Calculated properties

With r²SCAN+SOC, we obtain for a neutral Y vacancy (site 1 of 2) in Y6InTe5 (C2/m) (36-atom cell, from the pure elements) (remark: doubtful: it includes the strain energy of another functional's geometry) an E_f of 1.23 eV.
Calculations on La2NiZnO6 (C2/m, monoclinic) with HSE06 yield a calculated widest gap in the density of states around EF of 2.059 eV and a calculated ε(lowest unoccupied) − ε(highest occupied) of 2.059 eV.
With rev-vdW-DF2, we obtain for PtAgCu3 (I4mm) a DOS within ~0.4 eV of EF of 0.379 states/eV per atom.
With HSE06, we obtain for a Pt atom occupying a Cu lattice site in ScCuGa2 (Cmcm, orthorhombic) (on 1 of 8 sublattice sites) a DOS within ~0.4 eV of EF of 0.296 states/eV per atom.
With r2SCAN, we obtain for the SrNi2P2 (100) surface (I4/mmm, tetragonal) (film thickness 11.7 Å) a surface energy γ of 1.07 J/m2.
With HSE06, we obtain for the (010) surface of PtNi5Al6 (Cmmm) (6.2 Å film) (remark: doubtful: it includes the strain energy of another functional's geometry) a surface energy γ of 1.74 J/m2.
Calculations on the SrNi2Si (100) surface (Pmmn, orthorhombic) (film thickness 4.0 Å) with PBEsol yield a DOS within ~0.2 eV of EF of 0.455 states/eV per atom.
With r2SCAN, we obtain for the RaAg2SnS4 (010) surface (I222, orthorhombic) (film thickness 10.8 Å) an ionization energy of 5.55 eV.